| Crystal | Symmetry | System | Functional | Lowest zone-center optical phonon frequency (negative if imaginary) [cm-1] |
|---|---|---|---|---|
| Y3AsTe2 | P-3m1, #164 | +1.5% equibiaxial strain in (0001) | DFT-r2SCAN | 80.39 |